DFT (PBEsol) run on MnScAlS2Se2 (P1) finished: total magnetic moment per atom = 0.71 μ_B/atom